{"formula": "Mn3Zn2Ga2", "sg": "C2/m", "xc": "r2SCAN meta-GGA", "μ_Zn [Bohr magnetons]": -0.07, "μ_Ga [Bohr magnetons]": -0.12}
{"formula": "Hf2Te3", "sg": "R-3", "xc": "r²SCAN+rVV10", "imaginary part of the interband dielectric function at 3 eV": 8.7, "imaginary part of the interband dielectric function at 5 eV": 9.3}
{"formula": "Cs2KAu3Bi2", "sg": "R-3m", "xc": "r²SCAN+rVV10", "minimum Au–Bi interatomic distance [Å]": 2.75, "distance between nearest cesium atoms [Å]": 3.62, "minimum K–Au interatomic distance [Å]": 4.21}
{"formula": "EuBi3V4O16", "sg": "P-4m2", "xc": "r2SCAN meta-GGA", "μ_Eu [Bohr magnetons]": 5.95}
{"formula": "ZrRu4Al3", "sg": "P4/mmm", "xc": "r2SCAN meta-GGA", "Zr 4d electron count per atom (filled states)": 2.9, "normalized first moment of the occupied Zr 4d projected density of states about EF [eV]": -2.67, "Ru 4d electron count per atom (filled states)": 7.5, "normalized first moment of the occupied Ru 4d projected density of states about EF [eV]": -2.05, "Al 3p electron count per atom (filled states)": 2.0, "normalized first moment of the occupied Al 3p projected density of states about EF [eV]": -3.29}
{"formula": "C12H16N6O2", "sg": "C2/c", "xc": "r²SCAN+rVV10", "minimum H–N interatomic distance [Å]": 1.00, "minimum C–H interatomic distance [Å]": 1.08, "minimum C–N interatomic distance [Å]": 1.32, "minimum C–O interatomic distance [Å]": 1.33, "distance between nearest carbon atoms [Å]": 1.39}
{"formula": "CaAl3", "sg": "R-3m", "xc": "r2SCAN meta-GGA", "mean atomic volume [A^3/atom]": 20}
{"formula": "ZrNb3", "sg": "Cmcm", "xc": "r2SCAN meta-GGA", "imaginary part of the interband dielectric function at 3 eV": 17, "imaginary part of the interband dielectric function at 5 eV": 15}
{"formula": "NbTeSe4", "sg": "C2/c", "xc": "r²SCAN+rVV10", "normalized first moment of the occupied Se 4p projected density of states about EF [eV]": -3.02}
{"formula": "MnRhPdAl", "sg": "I-4m2", "xc": "r2SCAN meta-GGA", "net spin moment [μB/atom]": 0.0}
{"formula": "cesium sodium gadolinium chloride", "sg": "Fm-3m", "xc": "r²SCAN+rVV10", "minimum Gd–Cl interatomic distance [Å]": 2.65, "minimum Na–Cl interatomic distance [Å]": 2.70, "minimum Cs–Cl interatomic distance [Å]": 3.78}
{"formula": "Ca2Rh3Bi4", "sg": "Fmmm", "xc": "r2SCAN meta-GGA", "plasma energy ħω_p [eV]": 2.01, "RMS Fermi velocity [×10⁵ m/s]": 3.19, "ρλ [×10⁻¹⁶ Ω m²]": 42.2, "lowest free-carrier plasma energy [eV]": 1.45, "largest principal plasma frequency [eV]": 2.46, "product of bulk resistivity and mean free path (ρ0λ) along the optimal axis [×10⁻¹⁶ Ω m²]": 27.6}
{"formula": "BaRhPdSb2", "sg": "P4/nmm", "xc": "r2SCAN meta-GGA", "unscreened Drude ħω_p [eV]": 4.05, "lowest principal unscreened plasma frequency [eV]": 1.17, "ħω of the lowest plasmon [eV]": 12.32, "plasmonic FOM (−Re ε/Im ε) at 633 nm": 0.28, "total solar absorptance of an opaque surface [%]": 45, "visible light transmittance of a 10 nm film [%]": 45}
{"formula": "Sc4GeCSb", "sg": "Cmcm", "xc": "r2SCAN meta-GGA", "real part ε1 of the complex permittivity for 633 nm light": 9.7, "imaginary part of the dielectric function at 633 nm": 14}
{"formula": "WCl6", "sg": "R-3", "xc": "r²SCAN+rVV10", "mean W Bader volume [Å3]": 10.8, "mean Cl Bader volume [Å3]": 27.5}
{"formula": "LaRh3GeB", "sg": "Cmcm", "xc": "r2SCAN meta-GGA", "minimum Rh–B interatomic distance [Å]": 2.05, "minimum Rh–Ge interatomic distance [Å]": 2.40, "minimum La–Rh interatomic distance [Å]": 2.95}
{"formula": "MgIr3B", "sg": "R-3m", "xc": "r2SCAN meta-GGA", "N(EF) with SOC [per eV per atom]": 0.67, "atomisation energy per atom including spin-orbit effects [eV/atom]": 5.74}
{"formula": "K2ThBr4Cl2", "sg": "C2/m", "xc": "r²SCAN+rVV10 shifted to the HSE06 gap", "direct absorption edge (α = 1 μm⁻¹) [eV]": 5.61, "calculated absorption edge offset above Eg [eV]": 0.23, "direct absorption edge (α = 10 μm⁻¹) [eV]": 5.73, "α_direct at λ = 589 nm [per μm]": 0.00, "ideal solar cell efficiency for a 0.5 μm thick absorber with direct absorption only [%]": 0.0}
{"formula": "TlScSnCl6", "sg": "P312", "xc": "r²SCAN+rVV10", "calculated minimum direct band gap [eV]": 3.25, "calculated Eg^SOC [eV]": 3.07}
{"formula": "Sc4Co2Au", "sg": "R-3m", "xc": "r2SCAN meta-GGA", "mean Sc Bader volume [Å3]": 12.3, "mean Co Bader volume [Å3]": 26.0, "mean Au Bader volume [Å3]": 26.6}
{"formula": "Ba2Mo3As3", "sg": "P-6m2", "xc": "r2SCAN meta-GGA", "resistivity × MFP, worst axis [×10⁻¹⁶ Ω m²]": 233}
{"formula": "Ge2B2O5", "sg": "P1", "xc": "r2SCAN meta-GGA", "formation energy from the elements [eV/atom]": -1.9}
{"formula": "Rb2Tm2PuS6", "sg": "C2/m", "xc": "r²SCAN+rVV10", "valence-band separation Ev1 − Ev2 within the VBM spin channel [eV]": 0.27}
{"formula": "lanthanum disulfide", "sg": "Pnma", "xc": "r2SCAN meta-GGA", "dE_g/dP [meV/GPa]": -35.4, "calculated band gap volume deformation potential [eV]": 2.51, "calculated hydrostatic deformation potential of the lowest direct gap (dE/d ln V) [eV]": 3.58, "K [GPa]": 70.8}